First-principles data

When Cs₂Ag₂HfSe₃S (P1) is calculated with DFT (LDA) (remark: doubtful: it includes the strain energy of another functional's geometry), the enthalpy of mixing ΔH_mix from the C222 end members Cs₂Ag₂HfSe₄ and Cs₂Ag₂HfS₄ is 1.098 meV atom⁻¹.